| crystal | space group | functional | band gap calculated with HISS [eV] | offset of the lowest direct gap above the band gap calculated with HISS [eV] |
|---|---|---|---|---|
| tetragonal Al2CS | I-42d | HISS | 2.98 | 0.00 |